DFT results

CrGe2S3 (space group Immm, #71), [001] axis strained uniaxially by +2.4% by GGA-PBEsol → N(E) within ~0.2 eV of E_F 0.266 states/eV per atom, degree of spin polarisation around E_F 97.65 %, max. atomic spin moment m_s 3.484 μB, elastic strain energy 2.177 meV per atom, tension-positive uniaxial stress 1.653 GPa